Calculated properties

formula & space group & theory & calculated smallest direct gap [eV] \\
\hline
C6H4BrNO & P2_1, no. 4 & HSE06+D3(BJ) & 2.223 \\